Calculated properties

* AlBe6CuLi [#109]: DFT-r2SCAN volume per atom 9.5 Å³ per atom
* GdMnNi2Cu2 [Cmmm]: DFT-r2SCAN site magnetic moment (max.) 7.20 μB, saturation magnetisation μ_0M_s 0.44 T, Fermi-level spin polarization magnitude 42 %, E(lowest non-FM order) − E(FM) -117 meV per magnetic atom
* LiVO3 [C2/c]: a symmetry test for piezoelectricity maximum piezoelectric energy-harvesting FOM (e31,f)²/(ε_0ε_r) 0.0 GPa, hydrostatic charge constant (dh) 0.0 pC/N, largest shear piezoelectric strain constant 0.0 pC/N, maximum thickness-shear mode (TSM) coupling k² 0.0 %
* Sc3Ga2Al6Ge [C2/m]: phonons alone in r2SCAN, at 300 K electron λ_mfp (300 K, r2SCAN) 10.5 nm